## CdSnMoO6 (P312), (11-20) surface, 10.7 Å film
HSE06@PBE results
calculated band gap: 3.77 eV

## Bi2Sb4Te9 (Cm)
r2SCAN+rVV10 results
remark: doubtful: it includes the strain energy of another functional's geometry
E_f: -0.18 eV per atom

## MnP-type NiSi (Pnma), (001) surface, 5.6 Å film
PBE results
surface energy: 1.88 J/m2

## defect chalcopyrite ZnGa2Te4, V_{Ga}^0 (site 2 of 2), 35-atom cell
PBE results
total spin moment m_s of the cell: 0.998 μB
highest spin magnetic moment among all atomic sites: 0.234 μB